First-principles data

Within DFT-r2SCAN, the (100) surface plane of PdLa2O2 [#139] (7.9 Å film) is found to have an E_surf of 0.75 J m-2.
Within r²SCAN+SOC, Zr2TiSi2 [P4/mbm] is found to have a density of states N(E) averaged over approximately E_F ± 0.4 eV of 0.812 states/eV per atom.
Within HISS, the (001) surface plane of CdPb4S5 [#87] (8.8 Å film) is found to have an IP of 5.18 eV.
Within DFT-HSE06, In2K3Br5 [#139] is found to have a calculated electronic band gap of 2.53 eV.